Calculated properties

formula	symmetry	case	functional	bulk modulus [GPa]	lab value
antifluorite PbMg2	-	on the lattice of Mg2Sn	PBEsol	47	unstrained PbMg2 (Fm-3m): bulk modulus = 38.6 GPa
TiRuCN	Cm	-	PET-MAD-S 1.6 (machine-learned potential)	223	-